Calculated properties

We ran r2SCAN meta-GGA on Fe2Pt5 (space group C2/c) and found that its electrons per atom (filled shells, Fe 3d) is 6.4, its band centre from the Fermi level (filled shells, Fe 3d) is -3.79 eV, its electrons per atom (filled shells, Pt 5d) is 9.0 and its band centre from the Fermi level (filled shells, Pt 5d) is -3.53 eV.